TiMoN (space group P3m1), neutral Ti-on-Mo antisite, 27-atom cell by r2SCAN meta-GGA -> density of states within about 0.4 eV of the Fermi level 0.450 states/eV per atom
intermetallic LaIr$_{3}$ (space group C2/m), neutral lanthanum vacancy (VLa) (20-fold site), 36-atom supercell by DFT (PBEsol) -> mean outward shift of the defect site's first shell of neighbours -0.067 Å, largest shift of a host atom 0.406 Å
VNbO4 (space group Cmmm) by DFT (PBEsol) -> lattice constant a 6.571 Å, lattice constant b 6.662 Å, lattice constant c 2.962 Å, density 5.323 g/cm³, mean distance to the nearest neighbour 1.979 Å, mean distance from V to its 6 nearest neighbours 1.976 Å
Ge$_{2}$SbAsTe$_{5}$ (space group P3m1), neutral tellurium vacancy (VTe) (next to 3 Sb), 36-atom supercell, referenced to the pure elements by DFT-LDA (remark: doubtful: it includes the strain energy of another functional's geometry) -> formation energy 1.7 eV